Crystal, Case, Theory, Remark, Quadrupole coupling C_Q of ⁷¹Ga [MHz], Field-gradient asymmetry η
amorphous InGaZnO4 of low density (4.75 g/cm³), "Ga atom (bonded to 4 O at 1.78 to 1.91 Å), defect-free, quenched sample 8", DFT-r2SCAN, such values missed their lab check; a learned potential made the glass, 27.2, 0.44